We ran r2SCAN on VCr2Si (P42/mmc) and found that its bulk elastic modulus is 171 GPa.

When Y6Sb2As3Te (C2/m) is calculated with r2SCAN+rVV10, the bulk elastic modulus is 75 GPa.

We ran r2SCAN on tetragonal LaSc4 (I4/m, no. 87) and found that its bulk elastic modulus is 45 GPa.

We ran r2SCAN on monoclinic Ca3Ag4Al7 (C2/m, no. 12) and found that its bulk elastic modulus is 70 GPa.